First-principles data

Compound	Space group	Theory	Result
arsenopyrite-type FeSSb	-	DFT-r2SCAN	CBM effective mass 3.50 m₀
Na3B6O10Br	Pnma	DFT-r2SCAN	band gap pressure coefficient 62.5 meV/GPa; computed volume deformation potential of the band gap a_V -2.65 eV; computed logarithmic volume derivative of the minimum direct bandgap -2.65 eV; bulk modulus of elasticity 42.4 GPa
CuPt₅Zn₆	P2/m, monoclinic	DFT-r2SCAN	absorption cross section per unit volume of a small sphere in water from 400 to 700 nm 21 μm²/μm³; absorption cross section per unit volume of a small sphere in water from 700 to 1350 nm 5.0 μm²/μm³
BeF₄NaTl	P2₁/m, monoclinic	r2SCAN+rVV10	energy above the hull (EAH) 14 meV per atom; crystal binding energy relative to isolated atoms 4.51 eV atom⁻¹; crystallographic density D_x 5.43 g/cm3; E_form (SOC) -2.923 eV atom⁻¹
half-Heusler NiSbTi	-	r2SCAN with spin–orbit coupling	magnetocrystalline anisotropy coefficient -0.086 MJ/m³; magneto-crystalline anisotropy energy E_MCA -0.028 meV per magnetic atom
Ag₃La₂Ni₂	C2/m, monoclinic	DFT-r2SCAN	absorption cross section per unit volume of a small sphere in water from 400 to 700 nm 16 μm²/μm³; absorption cross section per unit volume of a small sphere in water from 700 to 1350 nm 5.0 μm²/μm³
FeCuZn4	C2/m	DFT-r2SCAN	density of states at the Fermi level 0.33 per eV per atom
Ba2InO	Cmcm	r2SCAN+rVV10	absorption cross section per unit volume of a small sphere in water from 400 to 700 nm 29 μm²/μm³; absorption cross section per unit volume of a small sphere in water from 700 to 1350 nm 7.6 μm²/μm³
Ba₂IZn₂	R3̄m, rhombohedral	r2SCAN+rVV10	formation energy per atom -0.8 eV atom⁻¹
Rb3SrCd2Cl9	P-3m1	r2SCAN+rVV10 shifted to the HSE06 gap	refractive index perpendicular to the c axis at 589 nm 1.70; refractive index n_c at 589 nm 1.71
YScZn2	P4/mmm	DFT-r2SCAN	mean atomic volume 20 Å^3/atom
InZr₃	I4/mmm, tetragonal	DFT-r2SCAN	nearest-neighbour bond length d(Zr–In) 3.09 angstrom; distance between nearest zirconium atoms 3.09 angstrom
CaO₂Sr	R3̄m, rhombohedral	DFT-r2SCAN	electron density-of-states effective mass 1.3 m₀; effective density of states in the conduction band at room temperature 3.6e+19 per cm³; energy separation to the next conduction band 3.32 eV; valence-band hole effective mass 1.5 m₀; density-of-states mass m_d* for holes 2.8 m₀; effective density of states at the valence band edge at room temperature 1.2e+20 per cm³
As₄Ca₂MnPd₃	P4̄m2, tetragonal	DFT-r2SCAN	mean atomic volume 19 Å^3/atom
Fe₃MnTe₄	Cm, monoclinic	DFT-r2SCAN	nearest-neighbour bond length d(Fe–Te) 2.62 angstrom; nearest-neighbour bond length d(Mn–Te) 2.70 angstrom
BaHfSb₂	R3̄m, rhombohedral	r2SCAN+rVV10	lightness in the CIE L*a*b* color space 66; colour parameter a* 9; CIE b* -2; CIELAB chroma C* 9